Calculated properties

DFT-r2SCAN predicts that AgYCaSSe₂ [Cmcm] has an E_f of -1.7 eV/atom.